Simulation summary

[r²SCAN] Mo(Sn) Σ3 (112)/[1-10] symmetric tilt grain boundary, bcc Mo host with Sn at the boundary, site of lowest segregation energy, one solute atom per 0.73 nm²: shortest Sn-Mo distance from the solute = 2.80 Å, Bader charge of the Sn solute = -0.24 e, Voronoi volume of the Sn solute = 17.0 Å^3